the RPA on the rivals' mixture (on r2SCAN's orbitals) gives Hf5CN4 (space group R-3m, #166) an energy above the mixture of competing phases (RPA) of 23 meV per atom. the RPA on the rivals' mixture (on r2SCAN's orbitals) gives Sb2Se2S (space group R-3m, #166) an energy above the mixture of competing phases (RPA) of 36 meV per atom. the RPA on the rivals' mixture (on r2SCAN's orbitals) gives hafnium dodecaboride (space group Fm-3m, #225) an energy above the mixture of competing phases (RPA) of 60 meV per atom. the RPA on the rivals' mixture (on r2SCAN's orbitals) predicts that Pt2Ga3 (space group P-3m1, #164) has an energy above the mixture of competing phases (RPA) of -5 meV per atom.